With DD-RSH-CAM, we obtain for Sc on Zn's site in MgZnSe2 [P-4m2] (an ordered alloy) (remark: a further charge may be stable; this method missed its lab check) a maximum stable charge state of 1 e and a lowest stable defect charge state of 0.00 e.
Calculations on the point defect Br_S in galena (lead sulfide) [Fm-3m] with HSE06 (remark: a further charge may be stable; this method missed its lab check) yield a maximum stable charge state of 1 e and a lowest stable defect charge state of 0.00 e.
With HSE06, we obtain for the point defect Si_i in magnesium aluminate spinel [Fd-3m] (remark: a lower state may be missing; the guest may have taken a host atom's site; this method missed its lab check) a maximum stable charge state of 4 e.
Calculations on the point defect Ag_i in rhombohedral bismuth selenide with DD-RSH-CAM (remark: a lower state may be missing; this method missed its lab check) yield a maximum stable charge state of 1 e and a lowest stable defect charge state of 0.00 e.
Calculations on Pd on Mg's site in Mg3CdTe4 [P-43m] (an ordered alloy) with HSE06 yield a maximum stable charge state of 1 e and a lowest stable defect charge state of -2 e.
Calculations on the point defect H_i in ordered AlSb0.75As0.25 [P-43m] (atomically ordered alloy) with r²SCAN+rVV10 with HSE06 band edges (remark: a lower state may be missing) yield a maximum stable charge state of 1 e and a lowest stable defect charge state of -1 e.
Calculations on Sn on Zn's site in MgZn3Se4 [P-43m] (an ordered alloy) with r²SCAN with HSE06 band edges yield a maximum stable charge state of 2 e and a lowest stable defect charge state of 0.00 e.
With DD-RSH-CAM, we obtain for the point defect Ge_P in ordered Ga0.75Al0.25P [P-43m] (atomically ordered alloy) (remark: this method missed its lab check) a maximum stable charge state of 1 e and a lowest stable defect charge state of -1 e.
Calculations on interstitial H in zinc-blende CdTe [F-43m] with DD-RSH-CAM (remark: this method missed its lab check) yield a maximum stable charge state of 1 e and a lowest stable defect charge state of -1 e.
Calculations on the point defect Li_i in ordered Ga0.25Al0.75P [P-43m] (atomically ordered alloy) with DD-RSH-CAM (remark: a lower state may be missing; this method missed its lab check) yield a maximum stable charge state of 1 e and a lowest stable defect charge state of 0.00 e.
With r²SCAN with HSE06 band edges, we obtain for the point defect Cu_i in cubic lanthanum oxide (remark: a lower state may be missing; the carriers may be the host's own; a further charge may be stable) a maximum stable charge state of 3 e and a lowest stable defect charge state of -1 e.
With DD-RSH-CAM, we obtain for the point defect N_i in ordered In0.25Al0.75P [P-43m] (atomically ordered alloy) (remark: a lower state may be missing; a charge may not be stable; this method missed its lab check) a maximum stable charge state of 2 e.
With DD-RSH-CAM, we obtain for the point defect Cd_B in zinc-blende boron phosphide [F-43m] (remark: this method missed its lab check) a maximum stable charge state of 1 e and a lowest stable defect charge state of -1 e.
Calculations on Zn on In's site in InAlP2 [P-4m2] with HSE06 (remark: not checked against measurements) yield a maximum stable charge state of 0.00 e and a lowest stable defect charge state of -1 e.
Calculations on the point defect Cd_Ge in rutile germanium dioxide with HSE06 (remark: a further charge may be stable) yield a maximum stable charge state of 0.00 e and a lowest stable defect charge state of -2 e.
Calculations on interstitial W in MgZn7Se8 [F-43m] (an ordered alloy) with r²SCAN with HSE06 band edges (remark: a lower state may be missing) yield a maximum stable charge state of 3 e and a lowest stable defect charge state of 0.00 e.